Computed values

With ωB97X-D3(BJ), we obtain for gaseous AuCl(N2) (name: chloro(dinitrogen)gold) an internuclear separation R(Au–Cl) of 2.223 Å, a central atom–ligand distance d(Au–N) of 2.002 Å and a bond angle ∠(Cl–Au–N) of 180 degrees. Calculations on gaseous AuCl(thf) (thf: tetrahydrofuran) with PBE0-D3(BJ) yield an Au-Cl bond length (central atom to ligand) of 2.210 Å, an Au-O bond length (central atom to ligand) of 2.099 Å, a q_IAO of the central Au of 0.36 e and a central-atom Au charge from Bader charge analysis of 0.33 e.